Simulation summary

With LAK on r²SCAN geometries, we obtain for an In atom (bonded to 5 O; 3.20 Å from the defect) at an O vacancy holding one H (charge +1; as H on metal; the missing O was bonded to 2 In and 1 Ga; nearest metals Ga at 2.0 Å, In at 2.4 Å, In at 2.7 Å, In at 3.1 Å and In at 3.3 Å) in amorphous InGaZnO_x (In/Ga/Zn molar ratio 10/1/1) (remark: such values missed their lab check, which had only other elements; a learned potential made the glass) a C_Q(¹¹⁵In) of -283 MHz.
Calculations on an In atom (bonded to 5 O; 3.94 Å from the defect) at interstitial H (charge +1; as a hydroxyl; nearest metals Ga at 2.4 Å, Ga at 2.6 Å, Zn at 2.6 Å, Zn at 2.9 Å and Ga at 3.0 Å) in low-density non-crystalline InGaZnO4 (mass density 5.53 g/cm³) with HSE06 on r²SCAN geometries (remark: such values missed their lab check, which had only other elements; a learned potential made the glass) yield a C_Q(¹¹⁵In) of 232 MHz.